How well do first-principles methods describe Ca3Al2Ge3O12 (Ia-3d)?

Band gap: calculated: HSE06 5.68 eV; PBEsol 3.69 eV; r2SCAN 4.51 eV; r2SCANh 5.53 eV; DD-r2SCANH with spin-orbit coupling 7.38 eV; G0W0 with spin-orbit coupling 6.82 eV | measured: 6.0 eV (optical gap, garnet, approximate, absorption edge near 210 nm, diffuse reflectance)
Density: calculated: r2SCANh 4.39 g/cm³; HSE06 4.36 g/cm³; PBEsol 4.37 g/cm³; r2SCAN 4.36 g/cm³ | measured: 4.37 g/cm³ (garnet, powder, buoyancy in n-octane)